Calculated properties

- ordered Sn0.5Ge0.5 in C2/m: DFT-r2SCAN avg. distance from Ge to its 4 NNs 2.589 Å
- Hf2Nb2CN2 in Imm2, (010) surface, 8.9 Å film: DFT-r2SCAN electronic density of states near the Fermi level (within about 0.2 eV) 0.409 states/eV per atom
- (1 0 0) YScIn2N4 surface in I-4m2, slab thickness = 11.8 Å: vdW-DF3-opt1 electron affinity (EA) 3.35 eV
- AuCu3-type YTl3: OFR2 electronic density of states near the Fermi level (within about 0.2 eV) 0.493 states/eV per atom, average band velocity magnitude at EF 6.650 10⁵ m/s
- (0 1 0) La2WMoC3 surface in Cm, slab thickness = 3.4 Å: HISS calculated VBM–CBM gap 0.00 eV
- NiV2F12 in P-1, atomically thin sheet, 2L: DFT-r2SCAN largest atomic spin magnetic moment 1.755 Bohr magnetons
- ZnCdHg4Se2Te4 in C2: DFT-HSE06 directionally averaged hole effective mass (harmonic mean) 1.483 m₀, enthalpy of mixing ΔH_mix from the C2 end members CdHg2SeTe2 and ZnHg2SeTe2 0.428 meV/atom
- Mn2CoNi3Au2N in Fmm2: DFT-HSE06 calculated VBM–CBM gap 0.00 eV